At the PBEsol level, Al$_2$As$_3$Ga (#44) (6 GPa) shows a maximum first-shell As–neighbour separation r$_{max}$ of 2.402 Å and a volumetric change of -6.923 %.
According to PBEsol, As$_2$Ga$_3$InP$_2$ (#25) ((001) plane strained biaxially by -0.5%) has a maximum first-shell As–neighbour separation r$_{max}$ of 2.585 Å and a strain perpendicular to the (001) plane of 0.475 %.
According to PBEsol, GeSiAs2O (Cc) (-3.6% biaxial strain in the (100) plane) has a maximum first-shell As–neighbour separation r$_{max}$ of 2.461 Å and a strain perpendicular to the (100) plane of 0.902 %.
According to PBE, ordered GaAs$_{0.6}$Sb$_{0.4}$ (#8) ((001) plane strained biaxially by -2.25%) has a maximum first-shell As–neighbour separation r$_{max}$ of 2.506 Å and a strain perpendicular to the (001) plane of 1.657 %.
At the PBEsol level, AsGaInSb (#25) ((001) plane strained biaxially by -0.75%) shows a maximum first-shell As–neighbour separation r$_{max}$ of 2.633 Å and a strain perpendicular to the (001) plane of 0.769 %.
According to PBEsol, As$_5$Ga$_8$In$_2$Sb$_5$ (#8) ((001) plane strained biaxially by +1%) has a maximum first-shell As–neighbour separation r$_{max}$ of 2.635 Å and a strain perpendicular to the (001) plane of -0.997 %.
At the LDA level, In2AlAs2Sb (Imm2) (-1% uniaxial strain along [001]) shows a maximum first-shell As–neighbour separation r$_{max}$ of 2.626 Å and an average lateral strain of 0.351 %.
At the r2SCAN level, AsGe$_2$P$_3$Zn$_2$ (#5) (6 GPa) shows a maximum first-shell As–neighbour separation r$_{max}$ of 2.388 Å and a volumetric change of -6.220 %.
At the r2SCAN level, In5PAs4 (Cm) (-4.5% biaxial strain in the (001) plane) shows a maximum first-shell As–neighbour separation r$_{max}$ of 2.628 Å and a strain perpendicular to the (001) plane of 4.197 %.
According to PBE, AlAsInSb (#25) ((001) plane strained biaxially by +1.2%) has a maximum first-shell As–neighbour separation r$_{max}$ of 2.698 Å and a strain perpendicular to the (001) plane of -1.220 %.
According to PBE, AsLaTe$_3$ (#11) (ε_[100] = -1.5%, uniaxial) has a maximum first-shell As–neighbour separation r$_{max}$ of 2.648 Å and an average lateral strain of 0.320 %.
According to PBE, AlAsNiPt (#31) ((001) plane strained biaxially by +0.75%) has a maximum first-shell As–neighbour separation r$_{max}$ of 2.899 Å and a strain perpendicular to the (001) plane of -1.026 %.
According to r2SCAN, ordered InP$_{0.375}$As$_{0.625}$ (#6) ((001) plane strained biaxially by -2%) has a maximum first-shell As–neighbour separation r$_{max}$ of 2.640 Å and a strain perpendicular to the (001) plane of 1.187 %.
According to PBEsol, AsFe$_2$LaN (#63) ((100) plane strained biaxially by -1%) has a maximum first-shell As–neighbour separation r$_{max}$ of 2.435 Å and a strain perpendicular to the (100) plane of 0.869 %.
According to r2SCAN, TaNbAsP (Pmm2) has a maximum first-shell As–neighbour separation r$_{max}$ of 2.616 Å.
According to PBEsol, As$_2$Br$_2$MnV (#6) (1.5 GPa) has a maximum first-shell As–neighbour separation r$_{max}$ of 2.415 Å and a volumetric change of -3.391 %.
According to PBEsol, As$_4$B$_2$Ba$_3$ (#19) has a maximum first-shell As–neighbour separation r$_{max}$ of 1.874 Å.
According to PBE, ordered NbAs$_{0.5}$P$_{0.5}$ (#44) (ε_[100] = +1%, uniaxial) has a maximum first-shell As–neighbour separation r$_{max}$ of 2.630 Å and an average lateral strain of -0.311 %.